DFT results

- In4Al3GaSe12 in R3, neutral vacant indium site (site 3 of 4), 40-atom supercell: LDA (remark: doubtful: the moment doesn't fit the electron count, so bands are partly filled on this k-mesh) calculated gap between filled and empty levels 0.000 eV
- WMo3S4Se4 in Pm, neutral vacant molybdenum site (site 3 of 3), 24-atom supercell: LDA calculated gap between filled and empty levels 0.000 eV
- HfSnSe4 in C2/m, two-dimensional structure, 1 ML: HSE06@PBE calculated band gap 1.3 eV
- TiMo3N4 in P63/mmc: MACE-MPA-0 (machine-learned potential) bulk modulus 384 GPa
- Hg6Si2O7, two-dimensional structure: PBE+D3(BJ) ionization energy 5.5 eV
- PdAuSn6Bi2 in P2: PET-MAD-S 1.6 (machine-learned potential) volume 26 Å³/atom
- ordered AlP0.5Sb0.5 in R3m: GGA-PBEsol lattice constant a 4.105 Å, lattice constant c 20.25 Å
- ordered K0.4Na0.6Cl in I4/mmm, (100) slab, 6.3 Å thick layer: r²SCAN surface energy 0.3 J/m2
- Al4As3PO16 in I-4: GGA-PBEsol energy of mixing from AlAsO4 and AlPO4 in the I-4 structure 1.869 meV/atom
- ordered In0.375Ga0.625As in Cm: r²SCAN calculated band gap 0.4 eV
- Na6AgAuO2 in Fm-3m: SevenNet-l3i5+D3(BJ) (machine-learned potential) shear modulus (Hill average) 20.55 GPa, Young's modulus (Hill average) 51.48 GPa, highest zone-centre vibration of the computed cell 324.0 cm⁻¹, energy of mixing from Na3AuO and Na3AgO in the Pm-3m structure 1.441 meV/atom
- IrTe2, (100) film, about 10 Å thick: GGA-PBEsol work function 4.8 eV
- SiSe2 in I-42d, (110) slab, 8.0 Å thick layer: GGA-PBE electron affinity 4.3 eV
- Li2HfF6 in P-31m, (11-20) slab, 5.0 Å thick layer: HSE06@PBE electron affinity 1.1 eV
- Ge2STe in Cm, (010) surface, 8.0 Å film: HSE calculated band gap 1.2 eV
- ordered ZnS0.75Se0.25 in Cm: MACE-MPA-0 (machine-learned potential) formation energy -0.8 eV/atom